Simulation summary

Calculations on the oxygen vacancy near the interface between nitrided SiO2 and the polar faces of 4H-SiC (in a-SiO2 at a distance of 3.0 Å from interface 1, where the 4H-SiC (0001) Si face meets nitrided SiO2, position coordinated to 2 Si) with r²SCAN (remark: one site in one model; a metastable level in HSE06; a lower state of another sort isn't counted; the same calculation in HSE06 missed its lab check) yield a (+2/+1) charge transition level above the VBM of 4H-SiC of 0.76 eV.